Computed values

In3Ga2AlAs6 [Pmm2, no. 25] by DFT-PBEsol (remark: without LO-TO splitting) → top zone-centre optical mode 355 cm^-1
NbZr3 [Pmm2, no. 25] by DFT-PBEsol → ΔHf 0.08 eV atom⁻¹